We ran HISS+SOC on beta-rubidium silanide (110) (14.0 Å film) (remark: doubtful: it includes the strain energy of another functional's geometry) and found that its γ_surf is 0.15 J/m2.
We ran r²SCAN on the (10-10) surface plane of La-Ir-Co compound La6IrCo (space group R-3) (7.8 Å film) and found that its γ_surf is 0.60 J/m2.